Computed values

At the r2SCAN+rVV10 level, a free-standing (110) film of 6 cation layers cut from rock salt (Fm-3m) AlN (bare) (remark: not checked against measurements) shows a mean bond length in cation layer 1 (counted from the surface, mean of both faces) of 1.955 Å, a mean bond length in cation layer 2 (counted from the surface, mean of both faces) of 1.993 Å and a mean bond length in cation layer 3 (counted from the surface, mean of both faces) of 2.012 Å.

According to transition-state theory on rev-vdW-DF2//r2SCAN+rVV10, the reaction [C6H5N]H* + AlMe3 → [C6H5N]AlMe2* + CH4 (AlMe3 = trimethylaluminium) at a full inhibitor layer of aniline (bound by aniline + OH* → C6H6N* + H2O; 4.5 per nm²), less one molecule per cell, on amorphous Al2O3 surface with an OH density of 7.2 nm⁻² (1.11 nm² slab cell, gas phase at 10 Pa) (remark: not checked against measurements; one patch of a glass that a learned potential made; the slab has a lower form; with estimated vibrations) has a log10 of the net rate per site in s⁻¹, ignoring competing reactions (150 °C) of -3.6, a log10 of the net rate per site in s⁻¹, ignoring competing reactions (250 °C) of -3.4 and a log10 of the net rate per site in s⁻¹, ignoring competing reactions (350 °C) of -3.3.

According to DD-PBE0, interstitial H in amorphous In-Ga-Zn oxide (In:Ga:Zn = 5:1:6) (162-atom sample no. 3) (remark: a learned potential made the glass; the activation energy is too high, to judge by measurements) has a long-range migration barrier from the deepest site (charge +1) of 1.28 eV.

According to r2SCAN+rVV10, AlCl3 on hydroxylated monoclinic ZrO2(-111) with 4.5 bridging OH per nm² (adsorbed without dissociation, 0.75/nm²) (remark: a bond of the surface opens) has a deformation energy of the surface of 1.62 eV, a deformation energy of the adsorbate of 2.13 eV, an interaction energy of the deformed adsorbate and surface of -7.46 eV, a nonlocal dispersion term of the adsorption energy of -0.41 eV, a zero-point energy change on adsorption of 0.04 eV and a highest harmonic wavenumber of the adsorbate of 656 cm-1.

According to ωB97X-D3(BJ), the reactant complex of the gas-phase abstraction TaBr5 + CH3 → TaBr4 + CH3Br (doublet) has a Ta-Br distance (bond that the reaction breaks) of 2.46 Å, a Ta-Br Mayer bond order (bond that the reaction breaks) of 1.16, a C-Br distance (bond that the reaction forms) of 3.31 Å and a C-Br Mayer bond order (bond that the reaction forms) of 0.00.

At the HSE06-D3(BJ)//r2SCAN+rVV10 level, the reaction AsH3(g) → AsH2* + H* (dissociative adsorption) at the two atoms of one dimer (bare Si and bare Si) on clean Si(001)-(2×1) with one subsurface Sb atom just below the reaction site (2.36 nm² supercell) (remark: not checked against measurements; its electronic state is in doubt) shows an adsorption energy before reaction (negative if bound) of -1.20 eV, a reaction energy (from the separated reactants to the product) of -2.32 eV and a reaction energy (from the separated reactants to the product, at the best site found) of -2.59 eV.

According to r2SCAN+rVV10, one Hf atom on freestanding single-layer h-BN with an isolated N monovacancy (where the adatom comes to rest after approaching the upper face) has a Bader charge of Hf of 0.91 e, a Hirshfeld moment of Hf of 0.64 μB, a net spin moment of 1 μB and a shortest Hf-B distance of 2.26 Å.

According to r2SCAN ΔSCF on r2SCAN+rVV10 geometries, an N atom (in a molecule with no bond to the surface; bonded to H and 2 C) of intact adsorbed imidazole on OH-terminated amorphous SiO2 (4.1 OH nm⁻²) (surface coverage 0.69 nm⁻²) (remark: not checked against measurements; one small patch, and a learned potential made the glass; the surface is metastable, as it has a lower form) has a core-level N 1s binding-energy shift (relative to N bonded to H and 2 C in gaseous imidazole) of -0.25 eV, an initial-state part of the N 1s shift (relative to N bonded to H and 2 C in gaseous imidazole) of 0.56 eV and a final-state (screening) part of the N 1s shift (relative to N bonded to H and 2 C in gaseous imidazole) of -0.81 eV.